Simulation summary

calcium azide (Fddd) (temp. 300 K) was studied in r2SCAN meta-GGA, where its phonon frequency at 50% of cumulative κ<sub>lat</sub> (grain size 100 nm) equals 90 1/cm and its phonon frequency at 90% of cumulative κ<sub>lat</sub> (grain size 100 nm) equals 190 1/cm.